[SCAN] trigonal GeSi2 (P-3m1), (11-20) surface plane, 7.8 Å slab, dangling bonds saturated with H: ionization potential = 4.85 eV